Computed values

DFT-r2SCAN predicts that Ba3MgTaNbO9 (P3m1, #156) (partner: Ag(111), face: (0 1 1)) has a W_adh with Ag(111) (DFT, r²SCAN) of 0.43 J/m² and a ratio of work of adhesion to work of cohesion for the interface with Ag(111) (DFT-r2SCAN) of 0.24.

DFT-r2SCAN predicts that MgSc2O4 (Pnma) has a W_adh with Ag(111) (DFT, r²SCAN) of 0.44 J/m².

DFT-r2SCAN predicts that tetragonal BaO2 (I4/mmm, #139) has a W_adh with Ag(111) (DFT, r²SCAN) of 0.28 J/m², a specific interfacial energy in contact with silver (111) using the r2SCAN functional of 0.97 J/m² and a ratio of work of adhesion to work of cohesion for the interface with Ag(111) (DFT-r2SCAN) of 0.15.

DFT-r2SCAN gives CuInW2O8 (C2/c) (partner: Ag(111), face: (1 0 0)) a W_adh with Ag(111) (DFT, r²SCAN) of 1.01 J/m², a ratio of work of adhesion to work of cohesion for the interface with Ag(111) (DFT-r2SCAN) of 0.56 and a specific interfacial energy in contact with silver (111) using the r2SCAN functional of 0.94 J/m².

DFT-r2SCAN predicts that wolframite InTaO4 (P2/c) has a W_adh with Ag(111) (DFT, r²SCAN) of 0.61 J/m², a specific interfacial energy in contact with silver (111) using the r2SCAN functional of 1.26 J/m² and a ratio of work of adhesion to work of cohesion for the interface with Ag(111) (DFT-r2SCAN) of 0.34.

DFT-r2SCAN predicts that MgCN2 (R-3m) (partner: Ag(111)) has a W_adh with Ag(111) (DFT, r²SCAN) of 0.26 J/m², a ratio of work of adhesion to work of cohesion for the interface with Ag(111) (DFT-r2SCAN) of 0.14 and a specific interfacial energy in contact with silver (111) using the r2SCAN functional of 1.19 J/m².